First-principles data

| Formula | Space group | Functional | Result | lab value |
|---|---|---|---|---|
| InCd$_{3}$CuS$_{5}$ | P1 | r2SCAN | density ρ 4.76 g cm⁻³; decomposition energy (negative if stable) 10 meV atom⁻¹; crystal binding energy relative to isolated atoms 3.15 eV per atom | - |
| Y2PdSe | Cmcm | r²SCAN+rVV10 | density ρ 6.53 g cm⁻³; decomposition energy (negative if stable) 14 meV atom⁻¹; crystal binding energy relative to isolated atoms 5.43 eV per atom; Fermi-level density of states 0.59 per eV per atom | - |
| beta-MoB | Cmcm | r2SCAN | density ρ 8.60 g cm⁻³; decomposition energy (negative if stable) 11 meV atom⁻¹; crystal binding energy relative to isolated atoms 6.41 eV per atom; Fermi-level density of states 0.44 per eV per atom | density 8.4 g/cm³ (β) |
| In$_{2}$Bi$_{2}$Se$_{5}$ | P3m1 | r²SCAN+rVV10 | density ρ 6.56 g cm⁻³; decomposition energy (negative if stable) 13 meV atom⁻¹; crystal binding energy relative to isolated atoms 3.19 eV per atom | - |
| Sc$_{5}$Si$_{2}$Te$_{2}$ | Cmcm | r2SCAN | density ρ 4.39 g cm⁻³; decomposition energy (negative if stable) 175 meV atom⁻¹; crystal binding energy relative to isolated atoms 4.67 eV per atom; Fermi-level density of states 0.59 per eV per atom | - |
| Sn5W8O22 | P63/m | r2SCAN | density ρ 8.31 g cm⁻³; decomposition energy (negative if stable) 6 meV atom⁻¹; crystal binding energy relative to isolated atoms 6.04 eV per atom | - |
| Cu$_{5}$Ge | P$\bar{6}$2m | r2SCAN | density ρ 9.00 g cm⁻³; decomposition energy (negative if stable) 10 meV atom⁻¹; crystal binding energy relative to isolated atoms 3.88 eV per atom; Fermi-level density of states 0.32 per eV per atom | - |
| BeCd$_{4}$Te$_{5}$ | I$\bar{4}$ | r2SCAN | density ρ 5.65 g cm⁻³; decomposition energy (negative if stable) 14 meV atom⁻¹; crystal binding energy relative to isolated atoms 2.48 eV per atom | - |
| dicalcium germanide | Pnma | r2SCAN | density ρ 3.04 g cm⁻³; decomposition energy (negative if stable) -74 meV atom⁻¹; crystal binding energy relative to isolated atoms 3.41 eV per atom | - |
| Ir$_{2}$NiTi | P4/mmm | r2SCAN | density ρ 15.24 g cm⁻³; decomposition energy (negative if stable) 3 meV atom⁻¹; crystal binding energy relative to isolated atoms 6.56 eV per atom; Fermi-level density of states 0.53 per eV per atom | - |
| orthorhombic zinc germanium dinitride | - | r2SCAN | density ρ 6.05 g cm⁻³; decomposition energy (negative if stable) -231 meV atom⁻¹; crystal binding energy relative to isolated atoms 4.04 eV per atom | - |
| Sn$_{4}$BiTe$_{3}$ | I4/mmm | r²SCAN+rVV10 | density ρ 7.07 g cm⁻³; decomposition energy (negative if stable) 40 meV atom⁻¹; crystal binding energy relative to isolated atoms 3.16 eV per atom; Fermi-level density of states 0.42 per eV per atom | - |
| ordered Cd$_{0.75}$Zn$_{0.25}$S | P$\bar{4}$3m | r2SCAN | density ρ 4.64 g cm⁻³; decomposition energy (negative if stable) 13 meV atom⁻¹; crystal binding energy relative to isolated atoms 2.89 eV per atom | - |
| Tb4PtGa12 | Im-3m | r2SCAN | density ρ 8.80 g cm⁻³; decomposition energy (negative if stable) -7 meV atom⁻¹; Fermi-level density of states 0.19 per eV per atom | - |
| CdCu$_{2}$GeSeS$_{3}$ | Cm | r2SCAN | density ρ 4.93 g cm⁻³; decomposition energy (negative if stable) 13 meV atom⁻¹; crystal binding energy relative to isolated atoms 3.50 eV per atom | - |
| TiCrLaCaO$_{6}$ | Pc | r²SCAN+U | density ρ 5.40 g cm⁻³; decomposition energy (negative if stable) 2 meV atom⁻¹ | - |